At the r²SCAN with semicore states level, an In atom (bonded to 6 O at 2.09 to 2.35 Å) in In-Zn-O in the amorphous phase (In:Zn at. ratio 5:1) (defect-free, quenched sample 3) (remark: such values missed their lab check, which had only other elements; a learned potential made the glass) shows a ¹¹⁵In quadrupolar coupling constant C_Q of 215 MHz.
According to DFT-r2SCAN, an In atom (bonded to 5 O; to 6 O without the defect; 1.99 Å from the defect) at an O vacancy (charge 0; the missing O was bonded to 3 In and 1 Ga; nearest metals Ga at 1.8 Å, In at 2.0 Å, In at 2.0 Å, In at 2.8 Å and In at 3.6 Å) in In-Ga-O in the amorphous phase (In:Ga at. ratio 1:2) (remark: such values missed their lab check, which had only other elements; a learned potential made the glass) has a ¹¹⁵In quadrupolar coupling constant C_Q of 290 MHz and a quadrupole asymmetry parameter η of 0.50.
At the LAK on r²SCAN geometries level, an In atom (bonded to 6 O at 2.15 to 2.30 Å) in amorphous oxide with a metal composition of In:Ga:Zn = 3:2:1 (defect-free, quenched sample 8) (remark: such values missed their lab check, which had only other elements; a learned potential made the glass) shows a ¹¹⁵In quadrupolar coupling constant C_Q of 132 MHz.
At the DFT-r2SCAN level, an In atom (neighbours O at 2.03, 2.06, 2.09 and 2.10 Å; nearest metal Zn at 2.94 Å; 3.07 Å from the defect) at interstitial H (charge +1; as a hydroxyl; nearest metals In at 2.6 Å, In at 2.7 Å, In at 3.0 Å, In at 3.1 Å and In at 3.1 Å) in In-Zn-O in the amorphous phase (In:Zn at. ratio 2:1) (remark: such values missed their lab check, which had only other elements; a learned potential made the glass; includes a lasting rearrangement of the glass) shows a ¹¹⁵In quadrupolar coupling constant C_Q of 220 MHz and a quadrupole asymmetry parameter η of 0.89.
According to LAK on r²SCAN geometries, an In atom (bonded to 6 O; 3.31 Å from the defect) at an O vacancy with one H 3.1 Å away (charge -1; as H on metal; the missing O was bonded to 4 In; the metals nearest to the vacant site are In at 1.7 Å, In at 1.9 Å, In at 2.2 Å, In at 3.1 Å and In at 3.7 Å) in amorphous oxide with a metal composition of In:Ga:Zn = 10:1:1 (remark: such values missed their lab check, which had only other elements; a learned potential made the glass; it may ionize in a larger cell; metals trap two of the electrons, and in HSE06 such forms are almost never as stable as charge +1) has a ¹¹⁵In quadrupolar coupling constant C_Q of 154 MHz.
At the r²SCAN with semicore states level, an In atom (bonded to 5 O at 2.03 to 2.31 Å) in amorphous-phase In<sub>2</sub>O<sub>3</sub> (defect-free, quenched sample 6) (remark: such values missed their lab check, which had only other elements; a learned potential made the glass; the sign means little, as η is near 1) shows a ¹¹⁵In quadrupolar coupling constant C_Q of -178 MHz.
At the r²SCAN with semicore states level, an In atom (bonded to 5 O at 2.04 to 2.36 Å) in In-Ga-O in the amorphous phase (In:Ga at. ratio 1:1) (defect-free, quenched sample 6) (remark: such values missed their lab check, which had only other elements; a learned potential made the glass; the sign means little, as η is near 1) shows a ¹¹⁵In quadrupolar coupling constant C_Q of 275 MHz.
At the HSE06 on r²SCAN geometries level, an In atom (bonded to 6 O; 2.61 Å from the defect) at interstitial H (charge +1; as a hydroxyl; nearest metals Ga at 2.3 Å, In at 2.6 Å, In at 2.7 Å, In at 2.9 Å and In at 2.9 Å) in amorphous oxide with a metal composition of In:Ga:Zn = 2:3:1 (remark: such values missed their lab check, which had only other elements; a learned potential made the glass; the sign means little, as η is near 1) shows a ¹¹⁵In quadrupolar coupling constant C_Q of 137 MHz.
According to DFT-r2SCAN, an In atom (bonded to 5 O; 3.91 Å from the defect) at interstitial H (charge +1; as a hydroxyl; nearest metals In at 2.4 Å, In at 2.6 Å, In at 2.6 Å, In at 2.8 Å and In at 2.9 Å) in In-Ga-O in the amorphous phase (In:Ga at. ratio 3:1) (remark: such values missed their lab check, which had only other elements; a learned potential made the glass) has a ¹¹⁵In quadrupolar coupling constant C_Q of 259 MHz and a quadrupole asymmetry parameter η of 0.68.
According to HSE06 on r²SCAN geometries, an In atom (neighbours O at 2.11, 2.15, 2.29, 2.34 and 2.60 Å; H at 1.94 Å; nearest metal Ga at 3.38 Å; 1.94 Å from the defect) at an O vacancy holding two H (charge 0; as two H on metals; the missing O was bonded to 4 In; nearest metals In at 2.1 Å, In at 2.2 Å, In at 2.4 Å, In at 2.6 Å and In at 3.8 Å) in amorphous oxide with a metal composition of In:Ga:Zn = 3:1:1 (remark: such values missed their lab check, which had only other elements; a learned potential made the glass; the structure isn't a minimum in HSE06) has a ¹¹⁵In quadrupolar coupling constant C_Q of -268 MHz and a quadrupole asymmetry parameter η of 0.77.
According to LAK on r²SCAN geometries, an In atom (bonded to 5 O at 2.09 to 2.28 Å) in In-Zn-O in the amorphous phase (In:Zn at. ratio 1:3) (defect-free, quenched sample 5) (remark: such values missed their lab check, which had only other elements; a learned potential made the glass) has a ¹¹⁵In quadrupolar coupling constant C_Q of 165 MHz.
At the HSE06 on r²SCAN geometries level, an In atom (with a share of the trapped electrons; neighbours O at 2.15, 2.16, 2.23 and 2.32 Å; nearest metal Ga at 2.97 Å; 1.83 Å from the defect) at an O vacancy (charge 0; the missing O was bonded to 1 In and 2 Ga; nearest metals Ga at 1.8 Å, In at 1.8 Å, Ga at 2.6 Å, Ga at 3.3 Å and Ga at 3.3 Å) in amorphous oxide with a metal composition of In:Ga:Zn = 1:4:1 (remark: such values missed their lab check, which had only other elements; a learned potential made the glass) shows a ¹¹⁵In quadrupolar coupling constant C_Q of -103 MHz and a quadrupole asymmetry parameter η of 0.45.